Compound & Symmetry & Method & Result \\
\hline
tetragonal Y$_{2}$TiMnSi$_{2}$ & P$\bar{4}$m2 & r2SCAN meta-GGA & ε$_{2}$ at 3 eV excluding the intraband (Drude) term 12; ε$_{2}$ at 5 eV excluding the intraband (Drude) term 7.3 \\
tetragonal BiSnMoO$_{6}$ & P4$_{2}$nm & r2SCAN+U & computed minimum direct band gap 1.48 eV; computed band gap with SOC 1.15 eV \\
cubic YPt$_{4}$Au & F$\bar{4}$3m & r2SCAN meta-GGA & bulk modulus 193 GPa \\
Ti2NbSi & P4/mmm & r2SCAN meta-GGA & intensity reflection coefficient at 450 nm 55 %; intensity reflection coefficient at 550 nm 58 %; intensity reflection coefficient at 633 nm 60 %; intensity reflection coefficient at 650 nm 60 % \\
CuSiAsS & R3m & HSE06 hybrid DFT & computed band gap 1.00 eV \\
hexagonal Gd$_{3}$NiAlS$_{7}$ & P6$_{3}$ & r2SCAN meta-GGA & splitting between the top valence band and the next same-spin band 0.00 eV \\
tetragonal Sr$_{2}$Pt$_{4}$Ga$_{3}$Bi & P$\bar{4}$m2 & r2SCAN meta-GGA & magnitude of the Bi quadrupole coupling constant 291 MHz; highest pure quadrupole resonance frequency of bismuth 48.5 MHz \\
RaCO3 & Pnma & r2SCAN shifted to the HSE06 gap & n$_{∞}$ 1.65; high-frequency dielectric constant 2.72; real part of the complex refractive index at 589 nm 1.66; long-wavelength Δn 0.133; birefringence at a wavelength of 589 nm 0.140; Abbe's number 66 \\
LaNbGa & P4/nmm & r2SCAN meta-GGA & average Bader charge of La 1.21 e; average Bader charge of Nb 0.27 e; average Bader charge of Ga -1.48 e \\
orthorhombic Pb$_{3}$O$_{4}$ (lead(II,IV) oxide) & Pbam & r2SCAN meta-GGA & electron effective mass m* 0.62 m_e \\
tetragonal Hf$_{3}$NiRu$_{2}$ & P4/mmm & r2SCAN meta-GGA & average volume per atom 16.6 Å³ per atom \\
Sb3O2F5 & P2/c & r2SCAN+rVV10 & c-axis electron effective mass 0.94 m_e; electron effective mass along b 0.94 m_e \\